Calculated properties

At the hybrid DFT (HSE06) level, In₂(CN₂)₃ (P3̄1m) shows a computed energy band gap of 3.51 eV. At the r2SCANh level, La₈PdTa₆MoO₃₂ (P1) shows a computed energy band gap of 2.20 eV.